1. baddeleyite (zirconium oxide), magnesium–nitrogen defect pair (Mg_{Zr}–N_{O}), charge 0, spin 1/2, on the O site with 3 Zr at a mean 2.09 Å, about C1 symmetry, nucleus: Zr with 6 O at 2.11 to 2.22 Å and 1 N at 2.24 Å, 2.24 Å from the atom with the most spin: HSE06 (remark: the isotropic part lacks core polarization) ⁹¹Zr dipolar hyperfine term T (A∥ = a_iso + 2T) 0.71 MHz
2. hafnium zirconate (HfZrO4) in Pc, #7, lanthanum–scandium defect pair (La_{Hf}–Sc_{Hf}), polar orthorhombic phase, Hf and Zr in alternate (001) planes, charge -1, spin 1/2, about C1 symmetry, nucleus: Zr with 7 O at 2.02 to 2.29 Å, 2.09 Å from the atom with the most spin: DD-PBE0 on HSE06 geometries (remark: this charge is never the stable one; the isotropic part lacks core polarization) ⁹¹Zr dipolar hyperfine term T (A∥ = a_iso + 2T) 0.66 MHz